Crystal, System, Functional, Remark, Result
pristine Cu(111), "inhibitor layer of diethyl disulfide (bound by Et2S2 → 2 C2H5S*), 1.48 nm² supercell", r2SCAN+rVV10, this method missed its lab check on layers' densities and losses, saturation coverage (until sites run out or further molecules gain over 1.3 eV less than the first) 2.7 molecules per nm²
amorphous SiO2 with 4.1 OH per nm², "reaction O-[C3H9Si]* + Mo(MeCp)(CO)2(NO) → O-Mo(CO)2(NO)* + [C3H9Si]MeCp (Mo(MeCp)(CO)2(NO) = dicarbonyl(methylcyclopentadienyl)(nitrosyl)molybdenum) at a full inhibitor layer of (dimethylamino)trimethylsilane (bound by SiMe3(NMe2) + H* → SiC3H9* + C2H7N; 2.8 per nm²), less one molecule per cell,, 1.45 nm² cell", optB88-vdW//r2SCAN+rVV10, not checked against measurements; one patch of a glass that a learned potential made; the slab has a lower form, reaction energy (from the separated reactants to the adsorbed products) 2.18 eV; reaction energy (from the separated reactants to the separated products) 2.55 eV